Simulation summary

Q: What does HSE06 give for CuAu-ordered InGaP2 (space group #115)?
A: The formation energy is -0.40 eV/atom.

Task: estimate the r²SCAN result for ZnAlON (space group #156).
Answer: formation energy -1.69 eV/atom

Q: What does r²SCAN give for LiOs2O6 (space group #150)?
A: The formation energy is -1.35 eV/atom.

Q: What does HSEsol give for Ba2S3 (space group #109)?
A: The formation energy is -1.87 eV/atom.

Task: estimate the r2SCAN+U result for SrV4O8 (space group #12).
Answer: formation energy -2.61 eV/atom

Task: estimate the r2SCAN+rVV10 result for Nb5S2 (space group #139).
Answer: formation energy -0.68 eV/atom

Task: estimate the r2SCAN+D4 result for Hf2AsTe2 (space group R-3m).
Answer: formation energy -1.06 eV/atom

Q: What does r2SCAN+rVV10 give for Ba4SnS5 (space group #166)?
A: The formation energy is -2.02 eV/atom.

Task: estimate the r²SCAN result for Sr3AgO4 (space group #221).
Answer: formation energy -2.25 eV/atom

Q: What does r2SCAN+rVV10 give for barium disulfide (BaS2) (space group #15)?
A: The formation energy is -1.69 eV/atom.

Task: estimate the r²SCAN result for Ag2CdSiSe2S2 (space group #7).
Answer: formation energy -0.52 eV/atom

Task: estimate the r2SCAN+rVV10 result for BaBi2 (space group #63).
Answer: formation energy -0.79 eV/atom